{"compound": "Ga4Te2SeS", "space_group": "R3m", "method": "HSE06+D3", "computed direct gap E_g,dir [eV]": 1.387}
{"compound": "RbKAuAs", "space_group": "Ama2", "method": "OFR2", "computed direct gap E_g,dir [eV]": 1.134}
{"compound": "Ba2ScBiO6", "space_group": "R-3", "system": "+2% (0001) biaxial strain", "method": "HSE06 hybrid DFT", "computed direct gap E_g,dir [eV]": 3.382}
{"compound": "Mg2Bi2S4BrCl", "space_group": "Cm", "method": "DFT (PBEsol)", "computed direct gap E_g,dir [eV]": 2.400}
{"compound": "MgZn2S3", "space_group": "P3m1", "system": "+0.5% biaxial strain in the (0001) plane", "method": "DFT (PBEsol)", "computed direct gap E_g,dir [eV]": 2.245}
{"compound": "Ba4BiTe2I", "space_group": "I4/mmm", "method": "PBE0+SOC", "computed direct gap E_g,dir [eV]": 1.228}
{"compound": "Al3BAs4", "space_group": "R3m", "method": "PBE0", "computed direct gap E_g,dir [eV]": 1.831}
{"compound": "Sc2S3", "space_group": "Immm", "system": "lattice parameters set to Sc2Se3 values", "method": "MS2", "computed direct gap E_g,dir [eV]": 2.204, "measured": "unstrained Sc2S3 (Fddd): band gap 2.78 eV"}
{"compound": "Zr2SnS2Se4", "space_group": "P3m1", "method": "HSE06+D3(BJ)", "computed direct gap E_g,dir [eV]": 1.651}
{"compound": "ScZn3GaSe6", "space_group": "R3m", "method": "TPSSh", "computed direct gap E_g,dir [eV]": 0.263}
{"compound": "CuIn3As2Se2", "space_group": "P-4m2", "method": "HSE06 hybrid DFT", "computed direct gap E_g,dir [eV]": 0.468}
{"compound": "Sn2PbGeSe2Te2", "space_group": "Pm", "system": "-1.6% (001) biaxial strain", "method": "HISS", "computed direct gap E_g,dir [eV]": 0.685}
{"compound": "MgPb2I6", "space_group": "C2/m", "system": "under uniaxial strain of +3% in the [010] direction", "method": "HSE06+D3(BJ)", "computed direct gap E_g,dir [eV]": 3.265, "E_strained − E_unstrained [meV/atom]": 2.582, "uniaxial normal stress (compression negative) [GPa]": 0.717}
{"compound": "SnO2", "space_group": "Ibam", "method": "r²SCAN+D3(BJ)", "computed direct gap E_g,dir [eV]": 2.104, "measured": "SnO2 (rutile, P42/mnm): band gap 3.59 eV"}
{"compound": "N3SO2F", "space_group": "Cc", "method": "HSE03", "computed direct gap E_g,dir [eV]": 5.890}
{"compound": "CsAuICl", "space_group": "Cm", "method": "HSE06 hybrid DFT", "computed direct gap E_g,dir [eV]": 4.769}
{"compound": "Mg3ZnO4", "space_group": "Cmmm", "system": "+1% (001) biaxial strain", "method": "HSE06 hybrid DFT", "computed direct gap E_g,dir [eV]": 5.221}
{"compound": "Al5P4Sb", "space_group": "Cm", "method": "RS-DDH", "computed direct gap E_g,dir [eV]": 1.473}
{"compound": "NaGaAs", "space_group": "C2/m", "system": "-3% biaxial strain in the (001) plane", "method": "BEEF-vdW", "computed direct gap E_g,dir [eV]": 0.456}
{"compound": "wurtzite MgSe", "system": "+2.4% biaxial (10-10) strain at constant perpendicular cell length", "method": "HSE06 hybrid DFT", "computed direct gap E_g,dir [eV]": 3.436, "measured": "unstrained MgSe (zincblende, F-43m): band gap 4.0 eV"}
{"compound": "MgCuAs", "space_group": "P63/mmc", "method": "HSE12s", "remark": "doubtful", "computed direct gap E_g,dir [eV]": 0.445}
{"compound": "Pb2InO3F", "space_group": "P4/nmm", "method": "DFT (PBEsol)", "computed direct gap E_g,dir [eV]": 2.117}
{"compound": "CaRhO6I", "space_group": "P312", "method": "HSE06 hybrid DFT", "computed direct gap E_g,dir [eV]": 3.594}
{"compound": "Pt2SSe", "space_group": "P-4m2", "system": "-1% uniaxial strain along [110]", "method": "r²SCANh", "computed direct gap E_g,dir [eV]": 1.222}